Computed values

a bilayer of PtSSe (Se-Pt-S from the bottom) on H-MoTe2 with its upper layer shifted 1/6 of the cell's long diagonal from AbA AbC stacking (sites lettered from the bottom, anions in capitals, strained to a common lattice, AbA BcA is at 1/3) was studied in r2SCAN+rVV10 (remark: not checked against measurements), where its energy measured from the AbA BcA registry equals 55.60 meV per unit cell, its vdW gap d_vdW (atomic plane to atomic plane) equals 3.765 Å and its electrostatic potential step Δφ across the slab (vacuum above minus below) equals -818.8 mV.

An O atom (bonded to 4 In; 3.77 Å from the defect) (the lower in coupling of 2 such) at an O vacancy with one H 3.3 Å away (charge -1; as H on metal; the missing O was bonded to 2 Ga and 1 Zn; the metals nearest to the vacant site are Ga at 1.6 Å, In at 2.0 Å, Ga at 2.2 Å, Zn at 3.3 Å and In at 3.7 Å) in amorphous indium gallium zinc oxide with an atomic ratio of In:Ga:Zn = 10:1:1 was studied in DFT-r2SCAN (remark: such values missed their lab check; a learned potential made the glass; it may ionize in a larger cell; metals trap two of the electrons, and in HSE06 such forms are almost never as stable as charge +1; includes a lasting rearrangement of the glass), where its ¹⁷O quadrupolar coupling constant C_Q equals -2.82 MHz and its quadrupolar asymmetry equals 0.87.

Within DFT-r2SCAN, platinum dialuminide (Fm3̄m) (fluorite phase, relaxed tensile test along [100], constant confining pressure of 4 GPa, σ and ε referenced to the hydrostatically compressed crystal) (remark: past the first instability in r2SCAN) is found to have an ε_trans along [010] at ε_axial = +55% of -13.2 %, an ε_trans along [010] at ε_axial = +57.5% of -13.5 %, an ε_trans along [010] at ε_axial = +60% of -13.8 % and an ε_trans along [010] at ε_axial = +62.5% of -14.1 %.

the H₃PO₄-mediated splitting of the Ga–O bond in the Ga(OH)₂(H₂O)-OSi(OH)₃ cluster model of gallium silicate in aqueous media (1 M etchant, 3 more waters treated explicitly, bond from the metal to the incoming group forms first) was studied in ωB97M-V/SMD//B3LYP-D4 (remark: this method missed its lab check; includes the metal's uptake of water; the metal may hold too few waters; forms with a further bridge, which can be much lower, were left out), where its electronic energy of the third intermediate, bond-intact adduct with a new group other than water on the metal, measured from the separated reactants equals -112.6 kJ/mol, its electronic energy of TS4 (Ga–O bond cleavage) relative to the separated reactants equals -94.2 kJ/mol and its electronic energy ΔE of the product complex referenced to the free reactants equals -107.1 kJ/mol.